compound; symmetry; method; remark; result
Y2Th4SnSe12; C2/m, #12; DFT-r2SCAN; -; ΔH_f -1.8 eV per atom
Pt4Cu2ZnAl (112) surface; P4/mmm, #123; DFT-r2SCAN; on (112), O next to Al and Cu, H to Cu and Pt; dissociative chemisorption energy of H2O with fragments on neighbouring sites at the r²SCAN level -1.12 eV